{"formula": "B4-type AlN with 25% of its cation sites occupied by In, columnar dopant ordering along the c axis", "case": "no applied stress or strain, modeled with an Al36In12N48 cell", "xc": "DFT-LDA", "remark": "the same calculation in HSE06 missed its lab check", "calculated band-gap energy (counting any defect levels) [eV]": 2.47}
{"formula": "H-covered NiAl(110) at a coverage of 8.7 H atoms/nm², starting from the clean surface", "case": "A = 0.92 nm² per surface cell", "xc": "r2SCAN+rVV10", "remark": "from a provisional projection", "mean ICOHP in the starting surface of the aluminum–nickel back bonds that remain intact, surface Al subsequently bonded to 1 added H [eV]": -1.42, "post-modification mean ICOHP of surviving back bonds to Ni at surface Al bonded to 1 added H [eV]": -1.29}